Calculated properties

amorphous SiO2 with 4.1 OH per nm², reaction O-H* + Hf(MeCp)2Me(OMe) → O-Hf(MeCp)2Me* + MeOH (Hf(MeCp)2Me(OMe) = methoxo(methyl)bis(methylcyclopentadienyl)hafnium) at a full inhibitor layer of (dimethylamino)trimethylsilane (bound by SiMe3(NMe2) + H* → SiC3H9* + C2H7N; 2.8 per nm²), 1.45 nm² cell / rev-vdW-DF2//r2SCAN+rVV10 (remark: not checked against measurements; a spectator ligand has slipped on or left its metal; one patch of a glass that a learned potential made; the slab has a lower form) / ΔE_rxn (separated reactants → adsorbed products) 2.57 eV
amorphous InGaZnO₄ generated with a cooling rate of 3 K/ps, O atom (of a hydroxyl; neighbours Zn at 2.02 Å (which has 4 O), In at 2.15 Å (6 O), In at 2.46 Å (6 O); H at 0.969 Å; 0.97 Å from the defect) at interstitial H (charge +1; as a hydroxyl; nearest metals Zn at 2.4 Å, In at 2.6 Å, In at 2.7 Å, In at 2.8 Å and In at 2.8 Å) / LAK ΔSCF on r2SCAN geometries (remark: a learned potential made the glass; without the cell's charged background, about 0.2 eV higher per unit of positive charge) / ΔBE(O 1s) relative to the O mean in the defect-free film 1.88 eV
bare monoclinic HfO2(-111), N atom (in C6H18HfN3; bonded to 2 C and Hf, and to Hf of the surface; one of 2 alike) of the adsorbed product of the step Hf(NMe2)4 → Hf(NMe2)3* + NMe2*, coverage 0.76 per nm² / r2SCAN on r2SCAN+rVV10 geometries (remark: the product may have lower forms) / ground-state partial charge on N from Bader analysis -1.33 e / Bader charge of N with the core hole (hole charge included) -1.23 e / change in adsorbate Bader electron population from the ground state to the core-hole state (overestimates electron transfer) 0.23 / spread of initial-state N 1s binding-energy shifts over like sites (maximum minus minimum) 0.34 eV